Calculated properties

At the PBEsol on HSE06 geometries level, the complex formed by a tantalum substitutional on hafnium and a barium substitutional on hafnium in m-hafnium(IV) oxide (charge 0, spin 1/2, about C1 symmetry, nucleus: Ta with 7 O at 1.85 to 2.24 Å, part of the defect, 4.68 Å from the atom with the most spin) (remark: transition-metal guests' couplings missed their lab check; this charge is never the stable one; the PAW potential made test molecules' isotropic parts too large; the isotropic part lacks core polarization) shows a Fermi contact term of the ¹⁸¹Ta hyperfine coupling of -0.85 MHz.
At the hybrid DFT (HSE06) level, the complex formed by a tantalum substitutional on zirconium and a strontium substitutional on zirconium in monoclinic zirconium(IV) oxide (charge -2, spin 1/2, about C1 symmetry, nucleus: Ta with 7 O at 1.95 to 2.27 Å, part of the defect and with the most spin) (remark: transition-metal guests' couplings missed their lab check; much of the isotropic part may be the PAW potential's error; the PAW potential made test molecules' isotropic parts too large; the orbital term is left out, and may be large; the isotropic part lacks core polarization; in a test radical the isotropic part was over 25% off the all-electron value) shows a Fermi contact term of the ¹⁸¹Ta hyperfine coupling of -433 MHz.
At the DD-PBE0 on HSE06 geometries level, the complex formed by a tantalum substitutional on hafnium and an aluminum substitutional on zirconium in HfZrO₄ (hafnium zirconate) (Pc) (polar orthorhombic phase, Hf and Zr in alternate (001) planes, charge -1, spin 1/2, about C1 symmetry, nucleus: Ta with 7 O at 2.01 to 2.29 Å, part of the defect and with the most spin) (remark: transition-metal guests' couplings missed their lab check; much of the isotropic part may be the PAW potential's error; the PAW potential made test molecules' isotropic parts too large; the orbital term is left out, and may be large; the isotropic part lacks core polarization) shows a Fermi contact term of the ¹⁸¹Ta hyperfine coupling of -533 MHz.